r2SCAN run on Co2PdGe (Fm-3m), on the lattice of Co2NiGe finished: density of states within about 0.2 eV of the Fermi level = 0.787 states/eV per atom, mean Fermi velocity = 3.673 10⁵ m/s, spin polarisation near the Fermi level = -56.48 %, largest spin moment on one atom = 1.378 μB